DFT results

| Formula | Space group | Case | Theory | Result |
|---|---|---|---|---|
| Ag2CdSiSSe3 | Cm | - | PET-OMat-S (machine-learned potential) | bulk modulus 49 GPa |
| α-Ga2O3 | - | (11-20) facet, 5.0 Å thin film | PBEsol | surface energy 1.48 J/m² |